{"compound": "CoAuO₂", "space_group": "R3̄m", "system": "neutral O monovacancy, 28-atom cell, μi = μi(pure element)", "method": "DFT-PBEsol", "defect formation energy [eV]": 2.71}
{"compound": "GaMg₃", "space_group": "P6̄m2", "system": "neutral native Mg interstitial, 48-atom host supercell, Mg-rich regime", "method": "DFT-PBEsol", "defect formation energy [eV]": 0.27}
{"compound": "Hf₃Se₄Te₂", "space_group": "P3m1", "system": "neutral Se monovacancy (site 1 of 4), 36-atom cell, μi = μi(pure element)", "method": "rVV10", "defect formation energy [eV]": 3.95}
{"compound": "Sb4SeTe5", "space_group": "Cm", "system": "neutral Te vacancy (site 1 of 5), 30-atom cell, from the pure elements", "method": "DFT (LDA)", "remark": "doubtful: it includes the strain energy of another functional's geometry", "defect formation energy [eV]": 1.58}
{"compound": "Cu₂YLaO₂Te₂", "space_group": "P4mm", "system": "neutral O monovacancy, 32-atom cell, μi = μi(pure element)", "method": "DFT-HSE06", "remark": "doubtful: it includes the strain energy of another functional's geometry", "defect formation energy [eV]": 6.44}
{"compound": "Pb₄SSe₃", "space_group": "Pmm2", "system": "neutral Pb monovacancy (site 1 of 3), 32-atom cell, μi = μi(pure element)", "method": "DFT (LDA)", "remark": "doubtful: it includes the strain energy of another functional's geometry", "defect formation energy [eV]": 2.66}
{"compound": "ZrSn3S5Se3", "space_group": "P3m1", "system": "neutral Se-on-Sn antisite (site 3 of 3), 36-atom cell, from the pure elements", "method": "r²SCAN+D3(BJ)", "defect formation energy [eV]": 2.17}
{"compound": "A15 AuZr₃", "system": "neutral Au antisite on the Zr site, 32-atom host supercell, Zr-rich regime", "method": "DFT-PBEsol", "defect formation energy [eV]": 1.43}
{"compound": "Al₄Pt₄Mo₂Nb", "space_group": "Cm", "system": "neutral Mo monovacancy (next to 6 Al and 6 Pt), 33-atom cell, μi = μi(pure element)", "method": "DFT-HSE06", "remark": "doubtful: it includes the strain energy of another functional's geometry", "defect formation energy [eV]": 0.58}
{"compound": "Ni₂ScAsO₆", "space_group": "R3", "system": "neutral Ni monovacancy (site 1 of 2), 40-atom cell, μi = μi(pure element)", "method": "GAM", "remark": "doubtful: it includes the strain energy of another functional's geometry", "defect formation energy [eV]": 1.44}
{"compound": "ZnSiO₃", "space_group": "R32", "system": "neutral Si monovacancy, 40-atom cell, μi = μi(pure element)", "method": "PBEsol+D3(BJ)", "remark": "doubtful: it includes the strain energy of another functional's geometry", "defect formation energy [eV]": 12.11}
{"compound": "AlGa₃P₃Sb", "space_group": "Pmm2", "system": "neutral native P interstitial, 32-atom cell, μi = μi(pure element)", "method": "DFT (LDA)", "remark": "doubtful: it includes the strain energy of another functional's geometry", "defect formation energy [eV]": 2.70}
{"compound": "Ni₃Pt₄Mo", "space_group": "C2/m", "system": "neutral Pt antisite on the Ni site (next to 4 Ni and 8 Pt), 32-atom cell, μi = μi(pure element)", "method": "DFT-PBEsol", "remark": "doubtful: it relaxed to a cell whose proportions differ from the given one's by over 8%", "defect formation energy [eV]": 0.23}
{"compound": "IrTiP", "space_group": "Pnma", "system": "neutral P antisite on the Ti site, 24-atom cell, μi = μi(pure element)", "method": "DFT-PBEsol", "defect formation energy [eV]": 3.67}
{"compound": "Zn₇Au₄Ca₃", "space_group": "P1̄", "system": "neutral Zn monovacancy (next to 4 Au, 4 Ca and 3 Zn), 28-atom cell, μi = μi(pure element)", "method": "BEEF-vdW", "remark": "doubtful: it includes the strain energy of another functional's geometry", "defect formation energy [eV]": 0.40}
{"compound": "NbZr₅Hf₂N₈", "space_group": "P2/m", "system": "neutral N monovacancy (next to 2 Hf and 4 Zr), 32-atom cell, μi = μi(pure element)", "method": "BEEF-vdW", "remark": "doubtful: it includes the strain energy of another functional's geometry", "defect formation energy [eV]": 3.15}
{"compound": "Ga6AlAs4Sb3", "space_group": "Cm", "system": "neutral As vacancy (site 3 of 4), 42-atom cell, from the pure elements", "method": "DFT-HSE06", "remark": "doubtful: it includes the strain energy of another functional's geometry", "defect formation energy [eV]": 3.61}
{"compound": "NaCoNi2O6", "space_group": "C2/m", "system": "neutral O vacancy (site 1 of 2), 30-atom cell, from the pure elements", "method": "DFT-r2SCAN", "defect formation energy [eV]": 2.51}
{"compound": "Zn₂SeTe", "space_group": "R3m", "system": "neutral Zn monovacancy (site 2 of 8), 48-atom cell, μi = μi(pure element)", "method": "DFT-HSE06", "remark": "doubtful: it includes the strain energy of another functional's geometry", "defect formation energy [eV]": 3.81}
{"compound": "InAl5P3As3", "space_group": "P3m1", "system": "neutral P vacancy (site 2 of 3), 36-atom cell, from the pure elements", "method": "DFT-PBEsol", "defect formation energy [eV]": 2.05}
{"compound": "AlScN₂", "space_group": "R3m", "system": "neutral N monovacancy (next to 3 Al and 1 Sc), 32-atom cell, μi = μi(pure element)", "method": "DFT-HSE06", "remark": "doubtful: it includes the strain energy of another functional's geometry", "defect formation energy [eV]": 4.60}
{"compound": "SnAu₂Ti", "space_group": "P4/mmm", "system": "neutral Sn antisite on the Au site, 32-atom cell, μi = μi(pure element)", "method": "PET-OMAD-S (machine-learned potential)", "defect formation energy [eV]": -0.05}
{"compound": "Sc2RhGa8", "space_group": "Cmmm", "system": "neutral Ga vacancy (site 3 of 3), 33-atom cell, from the pure elements", "method": "DFT-HSE06", "remark": "doubtful: it includes the strain energy of another functional's geometry", "defect formation energy [eV]": 1.36}
{"compound": "Ti2ZnAl3", "space_group": "P63/mmc", "system": "neutral Al-on-Zn antisite, 36-atom cell, from the pure elements", "method": "DFT-PBEsol", "defect formation energy [eV]": 0.01}
{"compound": "PtIrMg₄Si₂", "space_group": "P6̄m2", "system": "neutral Pt monovacancy, 32-atom cell, μi = μi(pure element)", "method": "DFT-HSE06", "remark": "doubtful: it includes the strain energy of another functional's geometry", "defect formation energy [eV]": 4.86}
{"compound": "Pd₄YP₂", "space_group": "P4₂/mnm", "system": "neutral Pd antisite on the P site, 28-atom cell, μi = μi(pure element)", "method": "SevenNet-l3i5 (machine-learned potential)", "defect formation energy [eV]": 1.13}
{"compound": "Rh₄IrSr₂Sb₃", "space_group": "P4̄m2", "system": "neutral Ir antisite on the Sb site (4-fold site), 30-atom cell, μi = μi(pure element)", "method": "DFT-PBEsol", "defect formation energy [eV]": 2.31}
{"compound": "Cd₂Pb₂S₃Te", "space_group": "Pm", "system": "neutral Cd monovacancy (next to 3 S and 1 Te), 32-atom cell, μi = μi(pure element)", "method": "PET-MAD-S 1.6 (machine-learned potential)", "defect formation energy [eV]": 2.25}
{"compound": "SnW₂TaS₈", "space_group": "Imm2", "system": "neutral interstitial F atom, 24-atom cell, μi = μi(pure element)", "method": "r²SCAN+rVV10", "remark": "doubtful: the cells may differ in a second way, such as a distortion that only some of them made, so their differences needn't come from the stated change", "defect formation energy [eV]": -1.86}
{"compound": "GaZnZr₄", "space_group": "I422", "system": "neutral native Zn interstitial, 24-atom cell, μi = μi(pure element)", "method": "PET-OMat-S (machine-learned potential)", "defect formation energy [eV]": 1.73}
{"compound": "Ni2AuAgSn4", "space_group": "C2/m", "system": "neutral Sn vacancy (next to 1 Ag, 2 Au and 3 Ni), 32-atom cell, from the pure elements", "method": "DFT-HSE06", "remark": "doubtful: it includes the strain energy of another functional's geometry", "defect formation energy [eV]": 2.18}
{"compound": "ZnRuSr₂O₆", "space_group": "I4/m", "system": "neutral Zn monovacancy, 40-atom cell, μi = μi(pure element)", "method": "MACE-MPA-0 (machine-learned potential)", "defect formation energy [eV]": 3.66}